compound & case & method & remark & result \\
\hline
thermal ALD of NiSi on Ni/Si-terminated NiSi(111) from Ni(PF3)4, then SiH3CH3 & doses: 10 Pa for 2 s then 100 Pa for 10 s, with 5 s purges & a mean-field microkinetic model on r²SCAN+rVV10//rev-vdW-DF2 (worse than guessing on published processes) & this model missed its lab check; saturation is unsure, as dense layers rebuild the surface; no growth of NiSi; that may be false, as this functional puts deposition too far uphill; not yet steady & net areal density of Ni atoms added per cycle at 100 °C 0.00 atoms/nm²; net areal density of Si atoms added per cycle at 100 °C 0.0054 atoms/nm² \\
thermal ALD of Ni2Si on Ni-terminated δ-Ni2Si(100) (axes b < a < c) from Ni(CH2CHCH2)2, then SiH4, then H2 & doses: 10 Pa for 2 s then 100 Pa for 10 s then 100 Pa for 10 s, with 5 s purges & a mean-field microkinetic model on RPBE//rev-vdW-DF2 (worse than guessing on published processes) & this model missed its lab check; growth from the precursor alone may be false; the precursor already loosens a ligand as it lands; the model has no sink for the precursor's carbon, so any that stays limits growth; saturation is unsure, as dense layers rebuild the surface; unlimited, CVD-like growth from an endless supply of gas, off the film's composition, with solid C favoured & net areal density of Ni atoms added per cycle at 400 °C 150000 atoms/nm²; net areal density of Si atoms added per cycle at 400 °C 170000 atoms/nm² \\
thermal ALD recipe for NiSi₂ that doses Ni(Me-amd)2, Si₂Cl₆ and H₂ in that order onto the Si-terminated NiSi₂(111) substrate & doses: 10 Pa for 2 s then 100 Pa for 10 s then 100 Pa for 10 s, with 5 s purges, Me-amd: N,N'-dimethylacetamidinate & a mean-field microkinetic model on RPBE//rev-vdW-DF2 (worse than guessing on published processes) & this model missed its lab check; growth from the precursor alone may be false; the precursor already loosens a ligand as it lands; the model has no sink for the precursor's carbon, so any that stays limits growth; saturation is unsure, as dense layers rebuild the surface; self-limited growth, off the film's composition, with solid C favoured & net areal density of Ni atoms added per cycle at 400 °C 1.5 atoms/nm²; net areal density of Si atoms added per cycle at 400 °C 0.00 atoms/nm² \\